First-principles data

D024 Pt3Ti in No. 194, Na_Pt (site 1 of 2), 8.33% Na substitution by optB86b-vdW (remark: doubtful: the average over energy may be far from the value at the Fermi level itself, and can even change the other way) -> density of states within about 0.4 eV of the Fermi level 0.577 states/eV per atom
SnFrBr3 in No. 221 by hybrid DFT (HSE06) -> formation energy -1.3 eV per atom
Al3Ag3Co in No. 160, V_Al^0 (site 3 of 3), 28 atoms per supercell, pure elements as reference by PET-OMat-S (machine-learned potential) -> formation energy 0.7 eV
(001)-oriented Ni4Pt5 surface in No. 12, film thickness 7.6 Å by DFT-PBEsol -> density of states within about 0.2 eV of the Fermi level 1.707 states/eV per atom, spin polarisation near the Fermi level -37.81 %, largest spin moment on one atom 0.685 μB
HfTiNbTe6 in Cm by r2SCAN+D3(BJ) -> density 6.930 g/cm³, mean distance to the nearest neighbour 2.795 Å, lattice constant a 17.66 Å, lattice constant b 3.793 Å, lattice constant c 8.239 Å, β of the conventional cell 109.6 °
FeMn3Hf2 in No. 166 by PBEsol+DMFT -> largest lasting moment of a d shell in the paramagnet 1.171 μB, largest instantaneous moment of a d shell 2.345 μB
SnGe3 in No. 63 by DFT (r2SCAN) -> lattice constant a 8.357 Å, lattice constant b 11.84 Å, lattice constant c 4.170 Å
Co2Pd in P-62m, (10-10) surface, 15.5 Å film by hybrid DFT (HSE06) (remark: doubtful: it includes the strain energy of another functional's geometry) -> surface energy 1.1 J/m²
zinc sulfide in No. 156, Sn_S (site 8 of 8), 1 out of 24 by MACE-MPA-0 (machine-learned potential) -> substitution energy 3.9 eV
IrSrSiGe2 in No. 42 by PET-MAD-S 1.6 (machine-learned potential) -> volume 20 Å³ per atom
SnTi3O8 in No. 3, P_O (site 2 of 4), 1 out of 16 by hybrid DFT (HSE06) -> calculated widest gap near the Fermi level 1.688 eV, calculated gap between filled and empty levels 0.000 eV
Al3PtTa2 in No. 194 by hybrid DFT (HSE06) -> density of states within about 0.4 eV of the Fermi level 0.268 states/eV per atom